First-principles data

## YRhBi2 (space group P4/nmm)
r2SCAN meta-GGA results
density of states within about 0.4 eV of the Fermi level: 0.641 states/eV per atom

## Hf$_2$TaSe$_4$Te$_2$ (space group C2/m, #12), atomically thin sheet, 1 layer
r²SCAN+D3(BJ) results
formation energy: -1.02 eV/atom

## ordered In$_{0.5}$Ga$_{0.5}$As$_{0.75}$Sb$_{0.25}$ (space group Pmm2, #25), neutral vacant gallium site (Va$_{\mathrm{Ga}}$) (next to 4 As), 32-atom cell
AM05 results
calculated gap between filled and empty levels: 0.000 eV

## tetradymite-type Sb$_2$SeTe$_2$, selenium-site arsenic (As$_{\mathrm{Se}}$), 1 in 13
r²SCAN+D3(BJ) results
lattice constant a: 4.188 Å
lattice constant c: 30.48 Å
mean distance from the doped site to its 6 nearest neighbours: 2.922 Å
change in volume per atom: -0.724 %

## Pt5S5Se3Te2 (space group P3m1), neutral Te vacancy (site 2 of 2), 45-atom cell, from the pure elements
rev-vdW-DF2 results
remark: doubtful: it includes the strain energy of another functional's geometry
formation energy: 1.14 eV

## PtNi$_3$O$_6$ (space group R3, #146), nickel-site cobalt (Co$_{\mathrm{Ni}}$) (site 3 of 3), 1 in 12
r²SCAN+rVV10 results
net spin moment of the cell: 1 μB
largest spin moment on one atom: 2.406 μB

## Rb$_4$Cd$_4$O$_2$Se$_3$S (space group P1, #1)
r2SCAN meta-GGA results
formation energy: -1.18 eV/atom

## Sc$_3$ZnO (space group P6$_3$/m, #176), neutral nitrogen in an interstitial position (N$_{\mathrm{i}}$), 30-atom cell, from the pure elements
r2SCAN meta-GGA results
formation energy: -2.53 eV

## V3Rh5 (space group Amm2)
r²SCAN+rVV10 results
volume: 13.3 Å³/atom

## TiNb$_2$TaC$_4$ (space group P4/mmm, #123), tantalum-site molybdenum (Mo$_{\mathrm{Ta}}$), 1 in 4
DFT (PBEsol) results
density of states within about 0.4 eV of the Fermi level: 0.347 states/eV per atom

## Co$_3$Cu$_5$(11-20) surface (space group R-3m, #166), 6.2 Å film
r2SCAN meta-GGA results
density of states within about 0.2 eV of the Fermi level: 0.436 states/eV per atom
largest spin moment on one atom: 2.111 μB

## ScBN$_2$ (space group C2/m, #12)
DFT (PBEsol) results
density of states within about 0.2 eV of the Fermi level: 0.122 states/eV per atom